Simulation summary

Within r2SCAN+rVV10, the (010) surface of ZnC4N2H14Cl4 (P21/c) (remark: the crystal distorts in a learned potential) is found to have an electron affinity (semilocal DFT) of 2.61 eV and a semilocal IP of 7.09 eV.
a (100)-oriented rock-salt BaTe surface (Fm-3m) was studied in r2SCAN+rVV10, where its electron affinity (semilocal DFT) equals 2.66 eV and its semilocal IP equals 4.58 eV. As measured, BaTe (cubic, Fm-3m) has an electron affinity of 1.43 eV (298 K) and an ionisation energy of 4.8 eV (298 K, photoelectric threshold).
Within r2SCAN+rVV10, a (001)-oriented monoclinic Sr<sub>2</sub>YTaO<sub>6</sub> surface (P2<sub>1</sub>/c) (remark: from the mean of two faces 1.4 eV apart; about 1.6 eV more on a face of like energy) is found to have an electron affinity (semilocal DFT) of 0.83 eV and a semilocal IP of 5.26 eV.
Within r2SCAN+rVV10, a (10-10)-oriented 2H-CuAlO<sub>2</sub> surface is found to have an electron affinity (semilocal DFT) of 3.02 eV and a semilocal IP of 5.30 eV.
Within r²SCAN, a (110)-oriented B3 MgO surface is found to have an electron affinity (semilocal DFT) of 1.95 eV and a semilocal IP of 6.29 eV. In the lab, MgO (Fm-3m) shows an electron affinity of 1 eV and an ionisation energy of 9.1 eV (UPS).
Within r²SCAN, a (110)-oriented tetragonal CaSmAlO<sub>4</sub> surface (I4mm) (remark: about 1.6 eV less on a face of like energy; 4f levels left out) is found to have an electron affinity (semilocal DFT) of 2.65 eV and a semilocal IP of 6.52 eV.
the stannite copper zinc germanium sulfide(001) surface (I-42m, No. 121) was studied in r2SCAN+rVV10, where its electron affinity (semilocal DFT) equals 3.98 eV and its semilocal IP equals 4.78 eV.
a (121)-oriented orthorhombic TmCrO<sub>3</sub> surface was studied in r2SCAN+U+rVV10 (remark: about 0.3 eV less on a face of like energy; 4f levels left out), where its electron affinity (semilocal DFT) equals 3.05 eV and its semilocal IP equals 6.08 eV.
a (001)-oriented orthorhombic SrAu<sub>2</sub>SnSe<sub>4</sub> surface (I222) was studied in r2SCAN+rVV10 (remark: the crystal distorts in a learned potential), where its electron affinity (semilocal DFT) equals 4.67 eV and its semilocal IP equals 5.48 eV.
The (130) surface of BiMg2VO6 (Cmcm) was studied in r²SCAN, where its electron affinity (semilocal DFT) equals 2.90 eV and its semilocal IP equals 6.74 eV.
a (0001)-oriented hexagonal Ba<sub>4</sub>Nb<sub>2</sub>O<sub>9</sub> surface (P6<sub>3</sub>/m) was studied in r²SCAN, where its electron affinity (semilocal DFT) equals -0.70 eV and its semilocal IP equals 3.49 eV.
Within r2SCAN+rVV10, a (010)-oriented monoclinic CuCdGaS<sub>3</sub> surface (Cm) is found to have an electron affinity (semilocal DFT) of 4.44 eV and a semilocal IP of 5.03 eV.
Within r2SCAN+rVV10, a (001)-oriented tetragonal Hg<sub>2</sub>CdZnS<sub>4</sub> surface (I-42m) is found to have an electron affinity (semilocal DFT) of 4.88 eV and a semilocal IP of 5.68 eV.
The (11-20) surface of CdAl4Sb4S (R3m) was studied in r2SCAN+rVV10, where its electron affinity (semilocal DFT) equals 3.94 eV and its semilocal IP equals 4.99 eV.
Within r2SCAN+rVV10, a (11-1)-oriented monoclinic BeP<sub>2</sub> surface (C2/c) (remark: about 0.5 eV less on a face of like energy) is found to have an electron affinity (semilocal DFT) of 4.08 eV and a semilocal IP of 5.11 eV.
Within r2SCAN+rVV10, a (001)-oriented monoclinic Ag<sub>2</sub>SiS<sub>3</sub> surface (P2<sub>1</sub>/c) is found to have an electron affinity (semilocal DFT) of 3.85 eV and a semilocal IP of 5.67 eV.
Within r²SCAN, a (0001)-oriented palmierite-type Ba<sub>3</sub>V<sub>2</sub>O<sub>8</sub> surface is found to have an electron affinity (semilocal DFT) of 0.57 eV and a semilocal IP of 4.76 eV.
Within r2SCAN+rVV10, the (01-12) surface of LiTaF6 (R-3) is found to have an electron affinity (semilocal DFT) of 3.85 eV and a semilocal IP of 10.96 eV.
The (001) surface of Na2SnTeO6 (P21/c) was studied in r²SCAN (remark: about 0.4 eV more on a face of like energy), where its electron affinity (semilocal DFT) equals 4.07 eV and its semilocal IP equals 6.17 eV.
a (110)-oriented triclinic TlI<sub>7</sub> surface (P-1) was studied in r2SCAN+rVV10, where its electron affinity (semilocal DFT) equals 5.07 eV and its semilocal IP equals 6.13 eV.
The (10-14) surface of ScGa(BO3)2 (R-3) was studied in r2SCAN+rVV10, where its electron affinity (semilocal DFT) equals 2.84 eV and its semilocal IP equals 7.92 eV.
a (100)-oriented orthorhombic Zn<sub>2</sub>PN<sub>3</sub> surface (Cmc2<sub>1</sub>) was studied in r2SCAN+rVV10, where its electron affinity (semilocal DFT) equals 2.28 eV and its semilocal IP equals 5.42 eV.
The (100) surface of MgAl2O4 spinel (Fd-3m) was studied in r²SCAN, where its electron affinity (semilocal DFT) equals 0.43 eV and its semilocal IP equals 6.65 eV.
Within r²SCAN, the (001) surface of GdTaO4 (I41/a) is found to have an electron affinity (semilocal DFT) of 2.87 eV and a semilocal IP of 7.76 eV.
Within r2SCAN+U+rVV10, the (011) surface of NiSO4 (Cmcm) is found to have an electron affinity (semilocal DFT) of 4.52 eV and a semilocal IP of 8.30 eV.
Within r²SCAN, a (110)-oriented tetragonal MgAl<sub>2</sub>GeN<sub>4</sub> surface (I-42m) (remark: from the mean of two faces 0.8 eV apart) is found to have an electron affinity (semilocal DFT) of 2.20 eV and a semilocal IP of 6.15 eV.
Within r2SCAN+rVV10, a (311)-oriented monoclinic CaGe(PO<sub>4</sub>)<sub>2</sub> surface (C2/c) is found to have an electron affinity (semilocal DFT) of 3.36 eV and a semilocal IP of 8.63 eV.
The (100) surface of tephroite (Mn<sub>2</sub>SiO<sub>4</sub>) was studied in r2SCAN+U+rVV10, where its electron affinity (semilocal DFT) equals 2.00 eV and its semilocal IP equals 4.74 eV.
Within r²SCAN, a (110)-oriented monoclinic LiInSi<sub>2</sub>O<sub>6</sub> surface (C2/c) is found to have an electron affinity (semilocal DFT) of 3.31 eV and a semilocal IP of 7.88 eV.
a (001)-oriented orthorhombic BaLu<sub>2</sub>O<sub>4</sub> surface (Pnma) was studied in r2SCAN+rVV10 (remark: about 1.8 eV less on a face of like energy), where its electron affinity (semilocal DFT) equals 1.36 eV and its semilocal IP equals 4.85 eV.
Within r2SCAN+rVV10, a (010)-oriented orthorhombic perovskite CaZrO<sub>3</sub> surface (remark: edges about 0.7 eV deeper on a face of like energy) is found to have an electron affinity (semilocal DFT) of 1.10 eV and a semilocal IP of 5.69 eV.
Within r2SCAN+rVV10, a (0001)-oriented rhombohedral Ba<sub>3</sub>ZnO<sub>4</sub> surface (R-3c) is found to have an electron affinity (semilocal DFT) of 0.56 eV and a semilocal IP of 3.02 eV.